First-principles data

[LAK] Ca2Ag3Ga3 (Pm), +3% biaxial strain in the (010) plane: theoretical band gap = 0.00 eV
[DFT (PBEsol)] MnP2GeTe6, two-dimensional crystal: magnetic moment = 0.11 μB/atom
[PET-OMAD-S (machine-learned potential)] ordered In0.25Ga0.75Sb (#25): bulk modulus = 47 GPa
[PET-OMat-S (machine-learned potential)] RbAg4In6 (P-6m2), at 8 GPa: volume = 22.1 Å³/atom
[MEAM (force field)] hcp nickel (#194), -0.8% uniaxial strain parallel to [1-100] (remark: without LO-TO splitting): highest zone-center phonon = 309 cm-1
[DFT (PBEsol)] Sn2Co3Mn3 (#115): density = 9.009 g/cm³, mean distance to the nearest neighbour = 2.634 Å, lattice constant a = 3.725 Å, lattice constant c = 7.692 Å, mean distance from the Sn site to its 12 nearest neighbours = 2.663 Å
[DFT (PBE)] Sn2GeC (#115): volume = 22.6 Å³/atom
[DFT (PBEsol)] WS2, sheet, +1.6% uniaxial strain in its plane, at right angles to a shortest lattice vector: theoretical smallest direct gap = 1.851 eV
[DFT (r2SCAN)] PbBi2Ca (#123), uniaxial strain ∥ [100]: +1%, transverse dimensions constant: density of states within about 0.2 eV of the Fermi level = 0.523 states/eV per atom, mean Fermi velocity = 7.328 10⁵ m/s, energy relative to the unstrained cell = 0.481 meV/atom, uniaxial stress, positive in tension = 0.533 GPa
[HSE06@PBE] Al2GaInO6 (#146): theoretical smallest direct gap = 4.507 eV
[DFT (PBE)] Hg2AsF (#187), (0001)-plane biaxial strain: -1.5%: lattice constant a = 4.522 Å, lattice constant c = 5.435 Å, density = 8.543 g/cm³, mean distance to the nearest neighbour = 2.611 Å, shortest distance from As to its first shell of neighbours = 2.611 Å, longest distance from As to its first shell of neighbours = 2.717 Å
[PBE+D3(BJ)] AlB3N3As (#156): density of states within about 0.2 eV of the Fermi level = 0.195 states/eV per atom
[PET-OMat-S (machine-learned potential)] MoVSeTe3, two-dimensional crystal: formation energy = -0.39 eV/atom
[DFT (PBEsol)] Mn2LaGe2 (#139): magnetic moment = 0.81 μB/atom [observed: saturation moment per atom 0.6 μB (ThCr2Si2 type, powder, 4.2 K, at 20 kOe, Faraday method)]
[WC] palladium monosilicide (#225), at 1.5 GPa (remark: doubtful: it includes the strain energy of another functional's geometry): enthalpy relative to the Pnma structure = 471.4 meV/atom
[DFT (PBEsol)] orthorhombic sodium tantalum oxide (#62), at 8 GPa: lowest optical phonon at the zone centre (negative if imaginary) = 65.89 cm⁻¹, mean electronic relative permittivity = 5.320, long-wavelength refractive index (mean over directions) = 2.307